Computed values

Within r²SCAN+rVV10, a hexagonal Hf(0001)/cubic SiGe(110) junction (remark: this method failed a lab check: work of separation) is found to have a work of separation of 3.49 J/m².
Within r²SCAN+rVV10, Ag(001) on Si3N4(10−10) (β-silicon nitride structure) (remark: this method failed its lab check) is found to have a work of separation of 1.58 J/m², a work of adhesion (at most twice the metal's surface energy) of 1.58 J/m² and a contact angle of 77 degrees.
Within r²SCAN+rVV10, a hexagonal BaAl2O4(0001)/rhombohedral InSe(0001) junction is found to have a work of separation of 0.32 J/m², a shortest distance across of 2.89 Å and an interface dipole of 0.44 eV.
a cubic RhSi(100)/orthorhombic Si2CN4(100) junction was studied in r²SCAN+rVV10 (remark: this method failed a lab check: work of separation), where its work of separation equals 1.39 J/m².